Calculated properties

At the r2SCAN+rVV10 level, C9H12O4 [P1] shows a hole mass 7° off the a-axis of 6.7 mₑ and a hole effective mass mh* at 16° from the b* axis of 23 mₑ. At the DFT (r2SCAN) level, MgWIr₂ [P4/mmm] shows a Bader partial charge averaged over Mg sites of 1.60 e, a Bader partial charge averaged over W sites of 1.09 e and a Bader partial charge averaged over Ir sites of -1.35 e.